Calculated properties

At the DFT-r2SCAN level, Hf2TiNbN4 (space group Cmmm, orthorhombic) shows a density of 10.59 g/cc and a mean distance to the closest neighbouring atom of 2.186 angstrom.

At the rev-vdW-DF2 level, Cu2TeBr2 (space group Pmmm, orthorhombic) shows a density of 4.639 g/cc, a mean distance to the closest neighbouring atom of 2.403 angstrom, a cell length a of 3.766 angstrom, a unit cell dimension b of 4.223 angstrom, a c-axis length of 9.330 angstrom and an average distance from the Te site to its 4 nearest neighbors of 2.552 angstrom.

At the DFT (LDA) level, MgGePb2N4 (space group I-4, tetragonal) shows a density of 7.934 g/cc, a mean distance to the closest neighbouring atom of 2.011 angstrom, a cell length a of 5.131 angstrom, a c-axis length of 9.020 angstrom and an average distance from the Pb site to its 4 nearest neighbors of 2.322 angstrom.

At the DFT-PBE level, HfZr2GeO8 (space group Imm2, orthorhombic) shows a density of 6.395 g/cc, a mean distance to the closest neighbouring atom of 2.000 angstrom, a cell length a of 6.769 angstrom, a unit cell dimension b of 6.770 angstrom, a c-axis length of 6.364 angstrom and an average distance from the Zr site to its 6 nearest neighbors of 2.105 angstrom.

According to DFT-PBE, IrCu2Ni (space group P3m1) has a density of 12.38 g/cc, a mean distance to the closest neighbouring atom of 2.552 angstrom, a cell length a of 2.635 angstrom, a c-axis length of 16.86 angstrom and an average distance from the Cu site to its 12 nearest neighbors of 2.621 angstrom.

At the DFT-PBEsol level, K3BaSe2Cl (space group P4/mmm, tetragonal) shows a density of 2.801 g/cc, a mean distance to the closest neighbouring atom of 3.175 angstrom, a cell length a of 6.478 angstrom, a c-axis length of 6.329 angstrom and an average distance from the Cl site to its 6 nearest neighbors of 3.214 angstrom.

According to PBE+D3(BJ), Ta2PbS6 (space group C2/m, monoclinic) has a density of 7.083 g/cc, a mean distance to the closest neighbouring atom of 2.521 angstrom, a cell length a of 11.01 angstrom, a unit cell dimension b of 3.223 angstrom, a c-axis length of 10.30 angstrom and a β angle of the conventional unit cell of 102.5 °.

According to DFT (LDA), rutile HfO2 (space group P42/mnm) has a density of 9.634 g/cc and a c-axis length of 3.180 angstrom. In experiments on HfO2 (phase not stated), the density is 10.1 g/cm³.

According to DFT-PBE, Ca2InTaO6 (space group P4/mmm, tetragonal) has a density of 5.727 g/cc, a mean distance to the closest neighbouring atom of 2.138 angstrom, a cell length a of 4.068 angstrom, a c-axis length of 8.266 angstrom and an average distance from the Ca site to its 12 nearest neighbors of 2.909 angstrom.

At the DFT-PBE level, lonsdaleite-type Sn shows a density of 5.369 g/cc, a mean distance to the closest neighbouring atom of 2.875 angstrom, a cell length a of 4.691 angstrom, a c-axis length of 7.708 angstrom and an average distance from the Sn site to its 4 nearest neighbors of 2.878 angstrom. In experiments on Sn (white tin (β, body-centred tetragonal), I41/amd), the density is 7.3 g/cm³.

According to DFT-PBEsol, Cd2Ta2O7 (space group Fd-3m, cubic) (+1.5% (001) biaxial strain) has a density of 8.123 g/cc, a mean distance to the closest neighbouring atom of 2.054 angstrom, a minimum distance from O to its nearest neighbors of 1.970 angstrom, a longest O bond length in the first coordination shell of 2.264 angstrom and a strain component in the direction normal to (001) of -1.223 %.

At the DFT-PBE level, HgZn3S4 (space group P3m1) shows a density of 5.009 g/cc, a mean distance to the closest neighbouring atom of 2.382 angstrom, a cell length a of 3.928 angstrom, a c-axis length of 13.03 angstrom and an average distance from the S site to its 4 nearest neighbors of 2.422 angstrom.